First-principles data

[r2SCAN meta-GGA] SrBi2Ta2O9 (100) surface [Aea2], outermost layer half a plane of O, subsurface SrBi2Ta2O3: outward displacement of the outermost O atoms relative to the slab centre = -0.19 Å
[r2SCAN+rVV10] Ba4Ga4SnSe12 (110) surface [P-421c], outermost layer Se, subsurface Ga, Se and Se: outward displacement of the outermost Se atoms relative to the slab centre = 0.17 Å
[r2SCAN meta-GGA] La2Mo2O7 [Pnnm], (010) surface, ending in O over La, O and MoO: outward displacement of the outermost O atoms relative to the slab centre = -0.03 Å
[r2SCAN+rVV10] C2H2F3KO4S [P21/c], (100) surface, ending in F over F and H: outward displacement of the outermost F atoms relative to the slab centre = -0.45 Å
[r2SCAN meta-GGA] MgIn2F4 [C2/c], (010) surface, ending in 2 In over 2 F and MgF2: outward displacement of the outermost In atoms relative to the slab centre = -0.86 Å
[r2SCAN+rVV10] C9H10AgNO2 (001) surface [P21], outermost layer H, subsurface H (out of CH), C (out of CH), H, C, C and CH: outward displacement of the outermost H atoms relative to the slab centre = -0.35 Å
[r2SCAN meta-GGA] Heusler Pd2HfAl (111) surface, outermost layer half a plane of Al, subsurface Pd: outward displacement of the outermost Al atoms relative to the slab centre = -0.30 Å
[r2SCAN+rVV10] TlSe-type InGaTe2 (100) surface [I4/mcm], outermost layer Te, subsurface InGa: outward displacement of the outermost Te atoms relative to the slab centre = -0.04 Å
[r2SCAN meta-GGA] Ag2PO3F (001) surface [C2/c], outermost layer half a plane of Ag, subsurface F: outward displacement of the outermost Ag atoms relative to the slab centre = -1.12 Å
[r2SCAN meta-GGA] BaSF (111) surface [C2/m], outermost layer SF, subsurface 2 Ba: outward displacement of the outermost F atoms relative to the slab centre = -0.09 Å, outward displacement of the outermost S atoms relative to the slab centre = 0.01 Å
[r2SCAN meta-GGA] LaZnPO (100) surface [P4/nmm], outermost layer LaZnPO, subsurface LaZnPO: outward displacement of the outermost La atoms relative to the slab centre = -0.15 Å, outward displacement of the outermost Zn atoms relative to the slab centre = -0.31 Å, outward displacement of the outermost P atoms relative to the slab centre = -0.03 Å, outward displacement of the outermost O atoms relative to the slab centre = 0.05 Å
[r2SCAN+U] Na2MnP2O7 (001) surface [P-1], outermost layer NaO, subsurface P: outward displacement of the outermost Na atoms relative to the slab centre = -0.14 Å, outward displacement of the outermost O atoms relative to the slab centre = 0.02 Å